Calculated properties

compound & system & functional & average Born effective charge of In [e] & average Born effective charge of Hf [e] & average Born effective charge of Ta [e] & average Born effective charge of O [e] \\
\hline
P21/c monoclinic phase of HfO$_2$ with In dopants on 3.12% of cation sites and Ta co-dopants on 3.12% & fully relaxed, single Hf$_{30}$InTaO$_{64}$ SQS & r2SCAN+rVV10 & 3.66 & 5.14 & 6.16 & -2.56 \\